Simulation summary

compound  symmetry  functional  remark  mixing energy relative to Ge2Sb2Te5 and Ge2Bi2Te5 in the Cm structure [meV atom⁻¹]
Ge2BiSbTe5  Cm  DFT (PBE)  doubtful: it includes the strain energy of another functional's geometry  0.600